Computed values

transition-state theory on optB88-vdW//r2SCAN+rVV10 predicts that trimethylindium adsorbed on a full inhibitor layer of butanethiol (bound by BuSH + OH* → C4H9S* + H2O; 3.3 per nm²), less one molecule per cell, on a-HfO₂ (6.7 OH/nm²) (supercell area of 1.19 nm²) (remark: not checked against measurements; one patch of a glass that a learned potential made; with estimated vibrations) has a Arrhenius activation energy of molecular desorption (250 °C) of 1.06 eV, a log10 of the rate constant of molecular desorption in s⁻¹ (150 °C) of 6.2, a log10 of the rate constant of molecular desorption in s⁻¹ (250 °C) of 8.6 and a log10 of the rate constant of molecular desorption in s⁻¹ (350 °C) of 10.2.
transition-state theory on optB88-vdW//r2SCAN+rVV10 predicts that the reaction Mo(CO)6 → Mo(CO)5* + CO* at a full inhibitor layer of octylphosphonic acid (bound by OctPO3H2 → PC8H18O3* + ½ H2; 5.0 per nm²) on clean TiN(100) surface (1.78 nm² slab cell, gas phase at 10 Pa) (remark: not checked against measurements; a surface atom is drawn up, over an unknown barrier; from a constrained structure, not a true saddle; with estimated vibrations) has a log10 of the rate constant of the reaction from the adsorbed state in s⁻¹ (250 °C) of -45.4.